An H atom (of a hydroxyl; nearest O at 1.028 and 1.52 Å; its O has Zn at 1.95 Å (which has 4 O), Zn at 1.97 Å (4 O), Zn at 2.03 Å (4 O)) at interstitial H (charge +1; as a hydroxyl; nearest metals Zn at 2.3 Å, Zn at 2.4 Å, Zn at 2.6 Å, Zn at 2.6 Å and Zn at 2.6 Å) in amorphous In-Zn-O with In:Zn = 1:2 was studied in LAK on r2SCAN geometries (remark: such values missed their lab check, which had only other elements; a learned potential made the glass), where its C_Q (e²qQ/h) of ²H equals 0.131 MHz and its quadrupole asymmetry parameter η equals 0.08.
An H atom (neighbours Zn at 1.59 Å (which has 3 O), Ga at 2.14 Å (4 O); nearest O at 2.42 and 2.49 Å) at interstitial H (charge -1; as H on metal; nearest metals Zn at 1.6 Å, Ga at 2.1 Å, Ga at 2.4 Å, Zn at 3.0 Å and Zn at 3.1 Å) in amorphous Ga-Zn-O with Ga:Zn = 1:1 was studied in HSE06 on r2SCAN geometries (remark: such values missed their lab check, which had only other elements; a learned potential made the glass; usually not the lowest form at this charge), where its C_Q (e²qQ/h) of ²H equals 0.071 MHz and its quadrupole asymmetry parameter η equals 0.20.
An H atom (neighbours Ga at 1.75 Å (which has 4 O), In at 1.95 Å (4 O); nearest O at 2.61 and 2.79 Å) at an O vacancy holding one H (charge +1; as H on metal; the missing O was bonded to 1 In, 1 Ga and 1 Zn; nearest metals Ga at 1.9 Å, In at 2.2 Å, Zn at 2.2 Å, Ga at 3.4 Å and Ga at 3.6 Å) in amorphous oxide with a metal composition of In:Ga:Zn = 1:4:1 was studied in HSE06 on r2SCAN geometries (remark: such values missed their lab check, which had only other elements; a learned potential made the glass), where its C_Q (e²qQ/h) of ²H equals 0.063 MHz and its quadrupole asymmetry parameter η equals 0.21.
An H atom (of a hydroxyl; nearest O at 0.964 and 2.39 Å; its O has Ga at 1.97 Å (which has 5 O), Ga at 2.10 Å (5 O), Ga at 2.23 Å (5 O)) at interstitial H (charge -1; as a hydroxyl; nearest metals Ga at 2.6 Å, Ga at 2.6 Å, Ga at 2.7 Å, Ga at 2.8 Å and Ga at 3.0 Å) in amorphous In-Ga oxide (In:Ga = 1:5) was studied in HSE06 on r2SCAN geometries (remark: such values missed their lab check, which had only other elements; a learned potential made the glass; metals trap two of the electrons, and in HSE06 such forms are almost never as stable as charge +1; includes a lasting rearrangement of the glass), where its C_Q (e²qQ/h) of ²H equals 0.303 MHz and its quadrupole asymmetry parameter η equals 0.03.